Computed values

monoclinic Ni2BaS4 in P21/m, No. 11; HSE06 with spin–orbit coupling; undoped Seebeck coefficient with scattering by density of states (900 K) -664 μV/K
Ti2Ni5Ir in Pbam; r2SCAN; field gradient Vzz (Ir) -15.6 ×10²¹ V/m²; field gradient's asymmetry (Ir) 0.31
Sr6AuAs2N in P21/c; r2SCAN+rVV10; field gradient Vzz (Au) -48.5 ×10²¹ V/m²; field gradient's asymmetry (Au) 0.17; quadrupole coupling size (Au) 641 MHz; highest NQR line (Au) 322 MHz
orthorhombic AlZn2O2N in Cmc21, No. 36, O_N center, reservoirs: phases into which the host would decompose; r2SCAN with HSE06 band edges (remark: further charges may be stable); formation energy with Fermi level in mid gap -0.51 eV
Pnma Ir2Si(100) on F-43m GaAs(100); r2SCAN+rVV10; shortest distance across 2.41 Å
orthorhombic Ni10MgY in Pmmm, No. 47; r2SCAN with spin–orbit coupling; orbital moments (spins along a, Y) -0.005 μB; orbital moments (spins along b, Y) -0.004 μB
Pmn21 Ag3PS4(010) on R-3m Bi2Te3(0001); r2SCAN+rVV10 with HSE06 band edges; valence offset (film less substrate) -0.52 eV; conduction offset (film less substrate) 1.69 eV
orthorhombic MoGa2MnO8 in Cmmm, No. 65; r2SCAN with spin–orbit coupling; orbital moments (spins along [0.28 1 0], Mn) -0.016 μB; orbital moments (spins along [4 −1 0], Mn) -0.018 μB